Calculations on an O atom (bonded to 3 In and 1 Ga; 3.13 Å from the defect) at an O vacancy holding two H (charge 0; as two H on metals; the missing O was bonded to 2 In, 1 Ga and 1 Zn; nearest metals Ga at 1.8 Å, In at 2.2 Å, In at 2.3 Å, Zn at 2.3 Å and In at 3.6 Å) in a-InGaZnO4 (cooling rate 270 K/ps) with LAK on r2SCAN geometries (remark: such values missed their lab check; a learned potential made the glass) yield an electric quadrupole coupling constant C_Q of the O-17 nucleus of 1.91 MHz.